First-principles data

SCAN predicts that SnO in Fm-3m (remark: doubtful: it includes the strain energy of another functional's geometry) has an energy relative to the Cmce (form 1) structure of 467.8 meV/atom.